DFT results

crystal & symmetry & functional & result \\
\hline
Hf$_{2}$FeAl & P4/mmm & DFT-r2SCAN & unscreened plasma energy of the conduction electrons 2.90 eV; lowest unscreened intraband plasma energy over electric-field directions 2.09 eV; lowest plasmon frequency 17.19 eV; solar absorptance at zero transmittance 46 %; luminous transmittance of a 10 nm thick film 18 %; hyperbolic spectral bandwidth Δ(ħω) 0.00 eV \\
Zn$_{28}$In & I$\bar{4}$3m & DFT-r2SCAN & unscreened plasma energy of the conduction electrons 7.96 eV; lowest plasmon frequency 11.94 eV; −ε$_{1}$/ε$_{2}$ at 633 nm 1.7; solar absorptance at zero transmittance 12 %; luminous transmittance of a 10 nm thick film 10 %; average interband dielectric loss factor ε″ over the 800–2500 nm band 63 \\
BaZn$_{2}$Al$_{3}$ & P6/mmm & DFT-r2SCAN & unscreened plasma energy of the conduction electrons 6.00 eV; lowest unscreened intraband plasma energy over electric-field directions 5.90 eV; lowest plasmon frequency 12.01 eV; −ε$_{1}$/ε$_{2}$ at 633 nm 0.29; solar absorptance at zero transmittance 31 %; luminous transmittance of a 10 nm thick film 15 % \\
Ba2Pt4InSb3 & P-4m2 & DFT-r2SCAN & unscreened plasma energy of the conduction electrons 4.17 eV; lowest unscreened intraband plasma energy over electric-field directions 3.16 eV; lowest plasmon frequency 12.03 eV; −ε$_{1}$/ε$_{2}$ at 633 nm 0.18; solar absorptance at zero transmittance 44 %; luminous transmittance of a 10 nm thick film 35 % \\
ordered Sc$_{2}$ZnIn$_{0.5}$Ga$_{0.5}$ & R$\bar{3}$m & DFT-r2SCAN & unscreened plasma energy of the conduction electrons 2.90 eV; lowest unscreened intraband plasma energy over electric-field directions 2.66 eV; lowest plasmon frequency 13.34 eV; solar absorptance at zero transmittance 47 %; luminous transmittance of a 10 nm thick film 23 %; hyperbolic spectral bandwidth Δ(ħω) 0.00 eV \\
Ba$_{2}$Cu$_{6}$P$_{5}$ & I4/mmm & DFT-r2SCAN & unscreened plasma energy of the conduction electrons 4.12 eV; lowest unscreened intraband plasma energy over electric-field directions 2.22 eV; lowest plasmon frequency 13.70 eV; −ε$_{1}$/ε$_{2}$ at 633 nm 0.17; solar absorptance at zero transmittance 50 %; luminous transmittance of a 10 nm thick film 65 % \\
SmRe4Si2 & P42/mnm & DFT-r2SCAN & unscreened plasma energy of the conduction electrons 3.83 eV; lowest unscreened intraband plasma energy over electric-field directions 3.22 eV; solar absorptance at zero transmittance 48 %; luminous transmittance of a 10 nm thick film 20 %; average interband dielectric loss factor ε″ over the 800–2500 nm band 19 \\
HfMo$_{2}$ & P6$_{3}$/mmc & DFT-r2SCAN & unscreened plasma energy of the conduction electrons 4.04 eV; lowest unscreened intraband plasma energy over electric-field directions 3.53 eV; lowest plasmon frequency 20.42 eV; −ε$_{1}$/ε$_{2}$ at 633 nm 0.10; solar absorptance at zero transmittance 36 %; luminous transmittance of a 10 nm thick film 12 % \\
Sc$_{2}$Ir$_{3}$Si & P6$_{3}$/mmc & DFT-r2SCAN & unscreened plasma energy of the conduction electrons 3.29 eV; lowest unscreened intraband plasma energy over electric-field directions 2.52 eV; lowest plasmon frequency 19.26 eV; solar absorptance at zero transmittance 42 %; luminous transmittance of a 10 nm thick film 22 %; hyperbolic spectral bandwidth Δ(ħω) 0.00 eV \\
Tb$_{2}$Ni$_{3}$B$_{6}$ & Cmmm & DFT-r2SCAN & unscreened plasma energy of the conduction electrons 3.28 eV; lowest unscreened intraband plasma energy over electric-field directions 2.76 eV; lowest plasmon frequency 18.27 eV; −ε$_{1}$/ε$_{2}$ at 633 nm 0.29; solar absorptance at zero transmittance 43 %; luminous transmittance of a 10 nm thick film 30 % \\
Sr$_{2}$Pt$_{2}$Ge & C2/c & DFT-r2SCAN & unscreened plasma energy of the conduction electrons 2.80 eV; lowest unscreened intraband plasma energy over electric-field directions 1.85 eV; lowest plasmon frequency 11.98 eV; solar absorptance at zero transmittance 50 %; luminous transmittance of a 10 nm thick film 32 %; hyperbolic spectral bandwidth Δ(ħω) 0.00 eV \\
MgPtZn$_{2}$ & Fm$\bar{3}$m & DFT-r2SCAN & unscreened plasma energy of the conduction electrons 8.29 eV; lowest plasmon frequency 2.47 eV; optical transparency window width ΔE above the plasmon 0.00 eV; −ε$_{1}$/ε$_{2}$ at 633 nm 4.0; solar absorptance at zero transmittance 23 %; luminous transmittance of a 10 nm thick film 67 % \\